Computed values

H_i in PdCd2In (P63/mmc) was studied in r²SCAN, where its interstitial hydrogen binding energy equals -0.57 eV, its volume change on inserting one H atom equals 4.5 Å³ and its net cell magnetic moment change ΔM for one added H atom equals 0.00 Bohr magnetons.
Within r²SCAN, H_i in TiTaC2 (I41/amd) (remark: in a cell of 16 atoms) is found to have an interstitial hydrogen binding energy of -1.56 eV and a volume change on inserting one H atom of 2.9 Å³.
Within r²SCAN, interstitial H in Nb5C2 (C2/c) is found to have an interstitial hydrogen binding energy of 0.72 eV, a volume change on inserting one H atom of 1.0 Å³ and a net cell magnetic moment change ΔM for one added H atom of 0.00 Bohr magnetons.
H_i in PtCuBe4 (F-43m) was studied in MS2 (remark: in a cell of 24 atoms), where its interstitial hydrogen binding energy equals -0.76 eV and its volume change on inserting one H atom equals 3.0 Å³.
H_i in MoBeSi (Pnma) was studied in r²SCAN, where its interstitial hydrogen binding energy equals -0.72 eV, its volume change on inserting one H atom equals 2.4 Å³ and its net cell magnetic moment change ΔM for one added H atom equals 0.00 Bohr magnetons.
Within r2SCAN+rVV10, interstitial H in BiTa3Nb15Sb10Te31 (P3m1) is found to have an interstitial hydrogen binding energy of -1.01 eV, a volume change on inserting one H atom of 4.5 Å³ and a net cell magnetic moment change ΔM for one added H atom of 0.00 Bohr magnetons.
Within r²SCAN, interstitial H in potarite (PdHg) (P4/mmm) is found to have an interstitial hydrogen binding energy of -0.57 eV, a volume change on inserting one H atom of 4.7 Å³ and a net cell magnetic moment change ΔM for one added H atom of 0.00 Bohr magnetons.
H_i in OsBeSi (Fdd2) was studied in r²SCAN, where its interstitial hydrogen binding energy equals -1.83 eV, its volume change on inserting one H atom equals 3.6 Å³ and its net cell magnetic moment change ΔM for one added H atom equals 0.00 Bohr magnetons.